First-principles data

compound & space group & system & theory & remark & HSE06 valence band offset (hole barrier) from InP [eV] \\
\hline
PbMgO$_{3}$ & R-3 & (0001)-oriented surface, against: InP & band alignment (HSE06, as a correction to r2SCAN) & about 0.5 eV more on a face of like energy & 1.47 \\